Relaxed structures from a DFT study of the gas-phase reaction RuO4 + SiF(OH)(OSiH3)2 → RuO3(OSiF(OSiH3)2)(OH); second reactant: a molecular model of a silanol beside a fluoride, surface modeled: silica

They can include metastable forms and fragments. Learned potentials proposed many of the starting structures.

A free molecule (1 F, 7 H, 7 O, 1 Ru and 3 Si atoms, triplet), relaxed in ωB97X-D3(BJ):
19
pbc="F F F"
Ru 0.647 2.188 -0.159
O 0.292 2.755 -1.899
H -0.133 1.999 -2.341
O -0.521 2.628 0.868
O 1.96 1.29 0.656
O 1.896 3.464 -0.203
O 0.122 0.518 -0.926
Si 0.311 -0.96 -0.243
F 1.757 -1.52 -0.574
O -0.783 -1.932 -0.91
Si -2.131 -1.743 -1.84
H -3.078 -0.817 -1.17
H -1.755 -1.186 -3.164
H -2.753 -3.075 -2.007
O 0.127 -0.879 1.35
Si 0.861 -0.717 2.816
H 0.65 0.669 3.3
H 2.309 -1.009 2.698
H 0.222 -1.674 3.75

A free molecule (1 F, 7 H, 7 O, 1 Ru and 3 Si atoms, singlet), relaxed in ωB97X-D3(BJ):
19
pbc="F F F"
Ru 0.716 2.187 -0.14
O 0.266 2.703 -1.881
H -0.184 1.93 -2.267
O -0.421 2.592 0.941
O 1.976 1.227 0.615
O 1.812 3.557 -0.28
O 0.107 0.512 -0.879
Si 0.305 -0.98 -0.233
F 1.75 -1.53 -0.587
O -0.791 -1.937 -0.919
Si -2.123 -1.724 -1.865
H -3.099 -0.844 -1.173
H -1.733 -1.1 -3.155
H -2.722 -3.056 -2.107
O 0.127 -0.955 1.363
Si 0.855 -0.7 2.817
H 0.661 0.718 3.211
H 2.3 -1.015 2.731
H 0.198 -1.584 3.809
